First-principles data

CuPd5Sc4 (P4/mmm, No. 123); r2SCAN; elastic constant (C11): 158 GPa; elastic constant (C12): 110 GPa; elastic constant (C13): 115 GPa; elastic constant (C33): 147 GPa; elastic constant (C44): 48.7 GPa; elastic constant (C66): 58.7 GPa
Zn3Rh (I4/mmm, No. 139); r2SCAN; elastic constant (C11): 188 GPa; elastic constant (C12): 138 GPa; elastic constant (C13): 126 GPa; elastic constant (C33): 201 GPa; elastic constant (C44): 88.8 GPa; elastic constant (C66): 91.9 GPa
Sn4InCu3Sr2 (P-4m2, No. 115); r2SCAN; elastic constant (C11): 90.7 GPa; elastic constant (C12): 36.1 GPa; elastic constant (C13): 48.0 GPa; elastic constant (C33): 102 GPa; elastic constant (C44): 24.5 GPa; elastic constant (C66): 32.1 GPa
AuF (P21/m); r2SCAN+rVV10; elastic constant (C11): 35.9 GPa; elastic constant (C12): 61.1 GPa; elastic constant (C13): 35.3 GPa; elastic constant (C22): 202 GPa; elastic constant (C23): 75.6 GPa; elastic constant (C33): 82.6 GPa